Computed values

crystal & case & method & remark & segregation energy from a substitutional site in bulk Ru (negative if bound) [eV] \\
\hline
hcp Ru (11$\bar{2}$4)[1$\bar{1}$00] symmetric tilt grain boundary containing Zn & solute replacing Ru at 1.2 Å from the GB plane, coverage of 1 atom per 0.65 nm² & r²SCAN & this method missed its lab check & -0.53 \\